Simulation summary

Task: estimate the MACE-MPA-0 (machine-learned potential) result for the neutral Ga vacancy in trigonal ordered In₀.₇₅Ga₀.₂₅N (space group P3m1, #156) (vs. pure elements, 32 atoms/cell).
Answer: formation energy 5.56 eV

Q: What does PBE give for orthorhombic CoAuSi₂(100) surface (space group Pmn2₁, #31) (thickness t = 3.5 Å)?
A: The E_vac − E_F is 4.74 eV.